Computed values

formula	space group	system	functional	remark	result
Si3N4	-	recoil event initiated on the silicon sublattice, β-Si3N4 structure, bonded to 4 N, 182-atom cell at 0 K, kicked about 3° off [11-20], 25° from pointing at a bonded neighbour, on a line that passes 0.7 Å from the N atom 1.6 Å ahead, one trajectory after a recoil of 39.1 eV	r2SCAN molecular dynamics	-	E_pot(t = 36.65 fs) − E_pot(perfect crystal) 28.54 eV; E_pot(t = 56.15 fs) − E_pot(perfect crystal) 32.30 eV; E_pot(t = 82.54 fs) − E_pot(perfect crystal) 26.57 eV; E_pot(t = 123.12 fs) − E_pot(perfect crystal) 21.12 eV; E_pot(t = 186 fs) − E_pot(perfect crystal) 19.67 eV; E_pot(t = 276.76 fs) − E_pot(perfect crystal) 18.82 eV
SiGe	F-43m	recoiling Ge atom, bonded to 4 Si, 144-atom cell at 0 K, kicked along [-0.2 -1 -0.57], 29° from pointing at a bonded neighbour, on a line that passes 1.2 Å from the Si atom 2.1 Å ahead, one trajectory after a recoil of 22.6 eV	RPBE on r2SCAN geometries	not checked against measurements	trajectory maximum of E_pot − E_pot(perfect crystal) 17.33 eV
MgO	Fm-3m	recoiling O atom, bonded to 6 Mg, 184-atom cell at 0 K, kicked along [0.59 -0.85 -1], 46° from pointing at a bonded neighbour, on a line that passes 0.8 Å from the Mg atom 3.5 Å ahead, one trajectory after a recoil of 35.7 eV	HSE06 on r2SCAN geometries	not checked against measurements	trajectory maximum of E_pot − E_pot(perfect crystal) 27.33 eV
Si	#227	recoil event initiated on the silicon sublattice, bonded to 4 Si, 144-atom cell at 0 K, kicked along [-0.46 -1 -0.53], 60° from pointing at a bonded neighbour, on a line that passes 0.8 Å from the Si atom 4.4 Å ahead, one trajectory after a recoil of 13.1 eV	r2SCAN meta-GGA	not checked against measurements	trajectory maximum of E_pot − E_pot(perfect crystal) 11.21 eV
C	#227	recoil event initiated on the carbon sublattice, bonded to 4 C, 184-atom cell at 0 K, kicked about 3° off [-1-1-1], 69° from pointing at a bonded neighbour, on a line that passes 0.2 Å from the C atom 4.6 Å ahead, one trajectory after a recoil of 32.6 eV	RPBE on r2SCAN geometries	not checked against measurements	trajectory maximum of E_pot − E_pot(perfect crystal) 26.88 eV
GaAs	#216	recoil event initiated on the arsenic sublattice, bonded to 4 Ga, 144-atom cell at 0 K, kicked along [-0.2 -1 -0.57], 29° from pointing at a bonded neighbour, on a line that passes 1.2 Å from the Ga atom 2.1 Å ahead, one trajectory after a recoil of 22.6 eV	HSE06 on r2SCAN geometries	not checked against measurements	trajectory maximum of E_pot − E_pot(perfect crystal) 18.90 eV
AlN	#186	recoil event initiated on the nitrogen sublattice, wurtzite structure, bonded to 4 Al, 192-atom cell at 0 K, kicked along [0.19 0.81 -1 0.17], 14° from pointing at a bonded neighbour, on a line that passes 0.4 Å from the Al atom 1.8 Å ahead, one trajectory after a recoil of 61.6 eV	HSE06 on r2SCAN geometries	not checked against measurements	trajectory maximum of E_pot − E_pot(perfect crystal) 44.35 eV
HfO2	-	recoiling Hf atom, monoclinic baddeleyite structure, axes a < b < c, β = 99°, bonded to 7 O, 192-atom cell at 0 K, kicked about 3° off [100], 33° from pointing at a bonded neighbour, on a line that passes 1.1 Å from the O atom 1.7 Å ahead, one trajectory after a recoil of 14.3 eV	r2SCAN molecular dynamics	may be off, as a trajectory didn't conserve energy well	E_pot(t = 92.04 fs) − E_pot(perfect crystal) 10.87 eV; E_pot(t = 137.04 fs) − E_pot(perfect crystal) 10.52 eV; E_pot(t = 208.29 fs) − E_pot(perfect crystal) 9.76 eV; E_pot(t = 309.53 fs) − E_pot(perfect crystal) 6.30 eV; E_pot(t = 463.28 fs) − E_pot(perfect crystal) 6.88 eV; E_pot(t = 695.77 fs) − E_pot(perfect crystal) 5.28 eV